Simulation summary

Q: What does r2SCAN give for CGeSi3 in Imm2, orthorhombic?
A: The lattice parameter a is 3.530 Å, the lattice parameter b is 17.75 Å, the unit-cell parameter c is 5.079 Å, the density ρ is 3.524 g cm⁻³, the average distance from each atom to its closest neighbor is 2.060 Å and the mean separation ⟨d⟩ between carbon and its 4 closest neighbors is 1.977 Å.

Q: What does HSE06@PBE give for LaCO(0 1 0) surface in C2/m, monoclinic (slab thickness = 7.9 Å)?
A: The computed direct gap E_g,dir is 4.639 eV.

Q: What does r2SCAN give for a neutral Hf vacancy in HfTa5C6 in P-3m1 (48-atom cell, from the pure elements)?
A: The ΔE_f is 5.90 eV.

Q: What does HSEsol give for Ti2TaZn6(10-10) surface in P6/mmm, hexagonal (slab thickness = 6.3 Å)?
A: The computed electronic band gap is 0.00 eV.

Task: estimate the r2SCAN result for Ca4NBiSe in Cmcm, orthorhombic.
Answer: lattice parameter a 6.698 Å, lattice parameter b 15.68 Å and unit-cell parameter c 6.723 Å

Q: What does r2SCAN give for a neutral Zr self-interstitial in Zr2InGa2 in P4/mbm, tetragonal (supercell size: 30 atoms)?
A: The electronic density of states near the Fermi level (within about 0.4 eV) is 0.491 states/eV per atom.

Q: What does r2SCAN give for a Pt-for-Zn substitution (6-fold site) in Hf3Zn3N in Fd-3m, cubic (1/12 substitution)?
A: The substitution energy is -1.71 eV.

Q: What does r2SCAN+SOC give for a neutral Al-on-Ir antisite (8-fold site) in TaIr5Al4 in P4/mmm (40-atom cell, from the pure elements) (remark: doubtful: it includes the strain energy of another functional's geometry)?
A: The ΔE_f is 2.45 eV.

Q: What does HSE06 give for a Zr-for-Sc substitution (next to 1 Pd, 4 Rh and 3 Zn) in Sc4Rh2PdZn in R-3m, rhombohedral (1/16 substitution)?
A: The substitution energy is 0.42 eV.

Q: What does r2SCAN give for MgMn2SnO6 in R3, rhombohedral?
A: The largest atomic spin magnetic moment is 4.093 Bohr magnetons.

Q: What does HSE06 give for a neutral Pd vacancy in Y2Pt2Pd4B in I4/mmm (36-atom cell, from the pure elements) (remark: doubtful: it includes the strain energy of another functional's geometry)?
A: The ΔE_f is 1.76 eV.

Task: estimate the HSE06 result for ordered Hf0.2Zr0.8C in I4/mmm, tetragonal.
Answer: computed electronic band gap 0.00 eV

Q: What does HISS give for the (110) surface of Ba9Ga4 in I4/m (9.4 Å film)?
A: The computed electronic band gap is 0.00 eV.

Q: What does r2SCAN+D3(BJ)-ATM give for a Sb-for-Sn substitution (site 4 of 4) in Sn4S6SeTe in P3m1, trigonal (1/16 substitution)?
A: The electronic density of states near the Fermi level (within about 0.4 eV) is 0.144 states/eV per atom.

Q: What does r2SCAN give for a two-dimensional crystal of AmOBr (remark: doubtful)?
A: The electronic density of states near the Fermi level (within about 0.4 eV) is 0.821 states/eV per atom and the DOS spin polarization near E_F is 100 %.

Q: What does TM give for the (101) surface of Hg2SiTe4 in I-42m (5.6 Å film) (remark: doubtful: it includes the strain energy of another functional's geometry)?
A: The surface formation energy is 0.15 J/m^2.

Q: What does PET-OMat-S (machine-learned potential) give for a neutral Ru-on-Ag antisite in TiRuAgAl in I-4m2 (36-atom cell, from the pure elements)?
A: The ΔE_f is -1.44 eV.

Q: What does r2SCAN give for a neutral P vacancy (next to 2 Al and 2 In) in InAl4P2As3 in Cm (30-atom cell, from the pure elements)?
A: The ΔE_f is 3.69 eV.

Q: What does r2SCAN give for a Cd-for-In substitution (site 1 of 2) in In3Ga2AlAs6 in C2, monoclinic (16.7% Cd doping)?
A: The lattice parameter a is 13.26 Å, the lattice parameter b is 5.855 Å, the unit-cell parameter c is 8.321 Å, the doped-site bond distance d_avg, averaged over the 4 nearest neighbours is 2.611 Å and the atomic volume change ΔΩ/Ω_0 is -0.298 %.

Task: estimate the MACE-MPA-0 (machine-learned potential) result for MgCd2Y3Au2Ag in Amm2, orthorhombic.
Answer: polycrystalline transverse sound velocity 1.739 km/s and θ_D from elastic constants 203.6 K

Task: estimate the r2SCAN result for MgPtPd4 in Cmmm, orthorhombic.
Answer: cell volume per atom 15.1 Å3/atom

Q: What does r2SCAN give for IrPt3(1 0 0) surface in P4/nmm, tetragonal (slab thickness = 5.5 Å) (remark: doubtful)?
A: The electronic density of states near the Fermi level (within about 0.2 eV) is 1.371 states/eV per atom.

Q: What does r2SCAN give for Sr5Bi2O2 in P4/mmm, tetragonal?
A: The average electron effective mass is 0.22 m0.

Task: estimate the r2SCAN+D3(BJ) result for BaPt2Zn4(1 0 0) surface in P42/mnm, tetragonal (slab thickness = 7.9 Å).
Answer: workfunction 3.84 eV